First-principles data

Within PBEsol + Landauer transport, the Σ7 (321)[-111] symmetric tilt grain boundary in CsCl-type RuAl (remark: the same calculation in r2SCAN missed its lab check on pure metals' clean boundaries) is found to have a resistance–area product (RA) of 1.07 fΩ m², a mean electron reflection probability of 59.4 % and an areal Landauer conductance of 0.5563 ×10¹⁵ S/m².
Within PBEsol + Landauer transport, the fcc Cu(111) / Ir2Si-terminated MnP-type IrSi(101) junction (lower crystal first, 10:2 ratio of surface cells, max. strain 2.2%, 7° between close-packed directions of adjacent crystals) (remark: the same calculation in r2SCAN missed its lab check on sharp joins of pure metals; an idealized interface) is found to have a resistance–area product (RA) of 3.40 fΩ m², an average reflection probability R for electrons incident from the lower Cu side of 83.3 %, a mean electron reflection probability, upper IrSi side of 43.6 % and an areal Landauer conductance of 0.1866 ×10¹⁵ S/m².
the interface between two C40 TaSi₂(0001) slabs with 6.7 interfacial F atoms per nm² (stacking from bottom to top, close-packed rows parallel) was studied in r2SCAN + Landauer transport (remark: this method missed its lab check on sharp joins of pure metals; an idealized interface), where its resistance–area product (RA) equals 5.60 fΩ m², its mean electron reflection probability equals 65.8 % and its areal Landauer conductance equals 0.1175 ×10¹⁵ S/m².
the a fault with a vector of about [0.35 -0.38 0.46], which began as the antiphase boundary on (2 3 1) with displacement vector 1/2[1 -1 1] in CsCl-type NiAl was studied in PBEsol + Landauer transport (remark: the same calculation in r2SCAN missed its lab check on pure metals' clean boundaries; it slid to another displacement vector as it relaxed), where its resistance–area product (RA) equals 0.229 fΩ m², its mean electron reflection probability equals 19.4 % and its areal Landauer conductance equals 0.8452 ×10¹⁵ S/m².
the fcc-Ir(111)/C40-NbSi₂(0001) interface (from bottom to top, 3:1 cell coincidence, strain no more than 0.9%, close-packed rows aligned) was studied in PBEsol+SOC + Landauer transport (remark: the same calculation in r2SCAN missed its lab check on sharp joins of pure metals; an idealized interface), where its resistance–area product (RA) equals 2.27 fΩ m², its average reflection probability R for electrons incident from the lower Ir side equals 85.8 %, its mean electron reflection probability, upper NbSi₂ side equals 29.4 % and its areal Landauer conductance equals 0.2534 ×10¹⁵ S/m².
Within PBEsol + Landauer transport, the I2 stacking fault on (0 0 0 1) with displacement vector 1/3[1 0 -1 0] in hcp Ru (remark: the same calculation in r2SCAN missed its lab check) is found to have a resistance–area product (RA) of 0.234 fΩ m², a mean electron reflection probability of 28.0 % and an areal Landauer conductance of 1.200 ×10¹⁵ S/m².
the Σ97 (5 5 12)[1-10] symmetric tilt grain boundary in bcc Mo was studied in PBEsol + Landauer transport (remark: the same calculation in r2SCAN missed its lab check), where its resistance–area product (RA) equals 0.710 fΩ m², its mean electron reflection probability equals 47.0 % and its areal Landauer conductance equals 0.6620 ×10¹⁵ S/m².
Within LAK + Landauer transport, the Σ35 (513)[11-2] symmetric tilt grain boundary in fcc Rh (remark: the same calculation in r2SCAN missed its lab check) is found to have a resistance–area product (RA) of 0.363 fΩ m², a mean electron reflection probability of 46.1 % and an areal Landauer conductance of 1.269 ×10¹⁵ S/m².
Within r2SCAN + Landauer transport, the bcc Mo(110) / about 7 Å of melt-quenched MoO2 / fcc Cu(111) junction (the lowest in energy of 3 small samples, listed from the bottom up, matched at 11:14 surface cells, strained by up to 1.7%, each crystal's close-packed rows turned from the last one's by 4°) (remark: this method missed its lab check on sharp joins of pure metals; a learned potential made the glass; the film has reacted with the leads) is found to have a resistance–area product (RA) of 7.78 fΩ m², an average reflection probability R for electrons incident from the lower Mo side of 90.0 %, a 1 − T̄ for electrons incident from the upper Cu (T̄ = mean transmission probability) of 89.7 % and an areal Landauer conductance of 0.1154 ×10¹⁵ S/m².
Within PBEsol+SOC + Landauer transport, the interface between hcp Ru(0001) and fcc Ir(111) (the lowest in energy of 3 small samples, listed from the bottom up, strained by up to 0.3%, close-packed rows parallel, with about 25% of the atoms exchanged at random between the two interfacial planes) (remark: the same calculation in r2SCAN missed its lab check on sharp joins of pure metals; the mixing is imposed, and needn't be stable) is found to have a resistance–area product (RA) of 0.318 fΩ m², an average reflection probability R for electrons incident from the lower Ru side of 32.4 %, a 1 − T̄ for electrons incident from the upper Ir (T̄ = mean transmission probability) of 38.7 % and an areal Landauer conductance of 1.119 ×10¹⁵ S/m².
the fcc Ir(111) / Ti-terminated C49 TiSi2(010) junction (lower crystal first, 12:6 ratio of surface cells, max. strain 2.1%, 14° between close-packed directions of adjacent crystals) was studied in PBEsol+SOC + Landauer transport (remark: the same calculation in r2SCAN missed its lab check on sharp joins of pure metals; an idealized interface; may not be converged), where its resistance–area product (RA) equals 6.99 fΩ m², its average reflection probability R for electrons incident from the lower Ir side equals 94.2 %, its mean electron reflection probability, upper TiSi₂ side equals 53.4 % and its areal Landauer conductance equals 0.1056 ×10¹⁵ S/m².
7 atomic planes of B1 TaN(111), Ta-terminated, between MnP-type NiSi(010) electrodes (stack listed bottom to top, 3:10:3 surface unit cells, maximum strain 2.3%, twist between close-packed rows of successive crystals 7° then 7°) was studied in LAK + Landauer transport (remark: the same calculation in r2SCAN missed its lab check on sharp joins of pure metals; an idealized interface; a lower structure may exist), where its resistance–area product (RA) equals 3.54 fΩ m², its mean electron reflection probability equals 66.0 % and its areal Landauer conductance equals 0.1862 ×10¹⁵ S/m².